First-principles data

With WC, we obtain for Si4GeC3 [P-43m, cubic] (remark: doubtful) an average DOS within approximately ±0.4 eV of the Fermi level of 0.116 states/eV per atom.

Calculations on the (10-10) surface of hexagonal FeGe [P6/mmm] (10.0 Å film) with LDA yield a magnetization M of 0.8 Bohr magnetons per atom.

With PBEsol+D3(BJ), we obtain for the (11-20) surface of ordered K2Se0.5Te0.5 [R-3m, rhombohedral] (8.3 Å film) a CBM depth below vacuum of 2.1 eV.

With LDA, we obtain for substitutional Sb on the Nb site (SbNb) in ordered Ta0.5Nb0.5C [P-6m2, hexagonal] (1 in 9) an energy of substitution of 3.6 eV.